Calculated properties

With r2SCAN, we obtain for BaInGe2 [Pnma] a smallest germanium–germanium separation d_min of 2.53 Å, a first-neighbor distance r(In–Ge) of 2.76 Å and a first-neighbor distance r(Ba–Ge) of 3.41 Å.
Calculations on Pd6SiAs2 [P-62m, #189] with r2SCAN yield a first-neighbor distance r(Pd–Si) of 2.46 Å and a first-neighbor distance r(Pd–As) of 2.51 Å.
With r2SCAN+U, we obtain for Cs2UI4Cl2 [C2/m, #12] a first-neighbor distance r(U–Cl) of 2.58 Å, a first-neighbor distance r(U–I) of 3.05 Å and a first-neighbor distance r(Cs–Cl) of 3.66 Å.
With r2SCAN, we obtain for CaGe2P2 [P4_2mc, #105] a first-neighbor distance r(Ge–P) of 2.30 Å and a first-neighbor distance r(Ca–P) of 3.08 Å.
With r2SCAN, we obtain for VW5Mo4 [P4/mmm, #123] a first-neighbor distance r(V–W) of 2.69 Å and a first-neighbor distance r(W–Mo) of 2.72 Å.
Calculations on BaIr2Ga2B [P4/mmm, #123] with r2SCAN yield a first-neighbor distance r(Ir–B) of 2.09 Å, a first-neighbor distance r(Ir–Ga) of 2.62 Å and a first-neighbor distance r(Ba–B) of 3.15 Å.
With r2SCAN+rVV10, we obtain for Rb4UNp3S8 [R-3m, #166] a first-neighbor distance r(U–S) of 2.82 Å, a first-neighbor distance r(Np–S) of 2.84 Å and a first-neighbor distance r(Rb–S) of 3.32 Å.
With r2SCAN+rVV10, we obtain for C12H12MnN10O2S2 [P2_1/c, #14] a first-neighbor distance r(O–H) of 0.98 Å, a first-neighbor distance r(C–H) of 1.08 Å, a first-neighbor distance r(C–N) of 1.18 Å, a first-neighbor distance r(C–S) of 1.62 Å and a first-neighbor distance r(Mn–N) of 2.16 Å.
Calculations on HfNiZn5 [P4/mmm, #123] with r2SCAN yield a first-neighbor distance r(Ni–Zn) of 2.43 Å, a smallest zinc–zinc separation d_min of 2.54 Å and a first-neighbor distance r(Hf–Zn) of 2.78 Å.
With r2SCAN, we obtain for Mg12In5Bi2 [C2/m, #12] a first-neighbor distance r(Mg–In) of 2.97 Å and a first-neighbor distance r(Mg–Bi) of 3.03 Å.
Calculations on MoRhPd [I4mm, #107] with r2SCAN yield a first-neighbor distance r(Mo–Rh) of 2.65 Å and a smallest palladium–palladium separation d_min of 2.74 Å.
Calculations on ScPa3N6 [Cmc2_1, #36] with r2SCAN yield a first-neighbor distance r(Sc–N) of 2.10 Å and a first-neighbor distance r(Pa–N) of 2.24 Å.
Calculations on PtRhO4 [Cmmm, #65] with r2SCAN yield a first-neighbor distance r(Pt–O) of 1.97 Å and a first-neighbor distance r(Rh–O) of 1.97 Å.
With r2SCAN+rVV10, we obtain for C2H12CuN8O8 [C2/c, #15] a first-neighbor distance r(N–H) of 1.02 Å, a first-neighbor distance r(O–N) of 1.24 Å, a first-neighbor distance r(C–N) of 1.38 Å and a first-neighbor distance r(Cu–N) of 2.00 Å.
Calculations on Cs3Gd(PO4)2 [P2_1, #4] with r2SCAN yield a first-neighbor distance r(P–O) of 1.52 Å, a first-neighbor distance r(Gd–O) of 2.23 Å and a first-neighbor distance r(Cs–O) of 2.96 Å.
With r2SCAN, we obtain for Na2U2ZrS6 [C2/m, #12] a first-neighbor distance r(Zr–S) of 2.60 Å, a first-neighbor distance r(U–S) of 2.77 Å and a first-neighbor distance r(Na–S) of 2.88 Å.
Calculations on Sc4O [Cmce, #64] with r2SCAN yield a first-neighbor distance r(Sc–O) of 2.23 Å.
Calculations on Zr6AgIn [Pm-3, #200] with r2SCAN yield a smallest zirconium–zirconium separation d_min of 2.76 Å, a first-neighbor distance r(Zr–Ag) of 3.12 Å and a first-neighbor distance r(Zr–In) of 3.13 Å.
With r2SCAN, we obtain for La2Cu5Zn12 [R-3m, #166] a first-neighbor distance r(Cu–Zn) of 2.53 Å, a smallest zinc–zinc separation d_min of 2.53 Å, a smallest copper–copper separation d_min of 2.59 Å and a first-neighbor distance r(La–Cu) of 3.11 Å.
Calculations on Ba3Pd2ScO9 [P-3m1, #164] with r2SCAN yield a first-neighbor distance r(Pd–O) of 1.96 Å, a first-neighbor distance r(Sc–O) of 2.09 Å and a first-neighbor distance r(Ba–O) of 2.83 Å.
Calculations on RbAgPu2Se4 [Cmcm] with r2SCAN+rVV10 yield a first-neighbor distance r(Ag–Se) of 2.61 Å, a first-neighbor distance r(Pu–Se) of 2.92 Å and a first-neighbor distance r(Rb–Se) of 3.30 Å.
With r2SCAN, we obtain for MgHf2Au2 [P4/mbm] a first-neighbor distance r(Hf–Au) of 2.76 Å and a first-neighbor distance r(Mg–Au) of 2.93 Å.
Calculations on IrAgZn2 [Fm-3m, #225] with r2SCAN yield a first-neighbor distance r(Ag–Zn) of 2.65 Å and a first-neighbor distance r(Ir–Zn) of 2.65 Å.
Calculations on Na4PbCl6 [Cmcm, #63] with r2SCAN yield a first-neighbor distance r(Na–Cl) of 2.74 Å and a first-neighbor distance r(Pb–Cl) of 2.88 Å.
Calculations on Cu2ZnAlSe4 [I-42m, #121] with r2SCAN yield a first-neighbor distance r(Al–Se) of 2.40 Å, a first-neighbor distance r(Cu–Se) of 2.40 Å and a first-neighbor distance r(Zn–Se) of 2.45 Å.
With r2SCAN, we obtain for Mg5AgIn4 [P4/mmm, #123] a first-neighbor distance r(Mg–Ag) of 2.86 Å and a first-neighbor distance r(Mg–In) of 3.15 Å.
With r2SCAN, we obtain for Ba3Ag9Au2 [Immm, #71] a smallest silver–silver separation d_min of 2.82 Å, a first-neighbor distance r(Ag–Au) of 2.84 Å and a first-neighbor distance r(Ba–Ag) of 3.27 Å.
With r2SCAN, we obtain for Ni6Ga2N [P4/mmm, #123] a first-neighbor distance r(Ni–N) of 1.84 Å and a first-neighbor distance r(Ni–Ga) of 2.47 Å.
Calculations on Ba8PtZn2 [C2/m, #12] with r2SCAN+rVV10 yield a smallest zinc–zinc separation d_min of 2.78 Å, a first-neighbor distance r(Ba–Pt) of 3.06 Å and a first-neighbor distance r(Ba–Zn) of 3.35 Å.
With r2SCAN+rVV10, we obtain for P2Te4O13 [P2_1/c, #14] a first-neighbor distance r(P–O) of 1.50 Å and a first-neighbor distance r(Te–O) of 1.88 Å.
With r2SCAN, we obtain for ScNi7 [Fm-3m, #225] a smallest nickel–nickel separation d_min of 2.53 Å and a first-neighbor distance r(Sc–Ni) of 2.53 Å.
Calculations on Mg6RhIn2 [P-62m, #189] with r2SCAN yield a first-neighbor distance r(Mg–Rh) of 2.66 Å and a first-neighbor distance r(Mg–In) of 3.06 Å.